Computed values

Cᵢ-Fᵢ in diamond cubic elemental silicon (space group Fd3̄m, cubic) (charge 0, spin 1/2, about Cs symmetry, nucleus: Si with 1 F at 1.66 Å, 1 C at 1.79 Å and 2 Si at 2.31 Å, 1.79 Å from the atom with the most spin) was studied in HSE06 (remark: sensitive to the k-mesh; the isotropic part lacks core polarization), where its isotropic ²⁹Si hyperfine coupling a equals 41.5 MHz and its axial ²⁹Si hyperfine coupling b (A∥ = a + 2b) equals -0.42 MHz.